Calculated properties

Task: estimate the LAK on r²SCAN geometries result for an O atom (bonded to 4 In at 2.14 to 2.19 Å) in amorphous In-Ga oxide (In:Ga = 3:1) (defect-free, quenched sample 3) (remark: such values missed their lab check; a learned potential made the glass).
Answer: ¹⁷O QCC (C_Q) -1.20 MHz

Q: What does LDA on rescaled PBEsol geometries give for the (375) CoSi₂ surface (fluorite structure, unreconstructed, stoichiometric, vicinal to (111), terraces terminated by a complete Si-Co-Si trilayer, second most stable edge termination in PBEsol at mid-range chemical potentials, lowest-coordinated atom 5-fold Si) (remark: not checked against measurements)?
A: The work function Φ is 5.09 eV.